{"compound": "amorphous InGaZnO4 of low density (4.75 g/cm³)", "system": "O atom (neighbours Zn at 1.84 Å (which has 3 O), Zn at 1.85 Å (4 O), Zn at 1.96 Å (4 O)), defect-free, quenched sample 6", "method": "HSE06 ΔSCF on r2SCAN geometries", "remark": "not checked against measurements; a learned potential made the glass", "ΔBE(O 1s) relative to the O mean in the defect-free film [eV]": -0.37}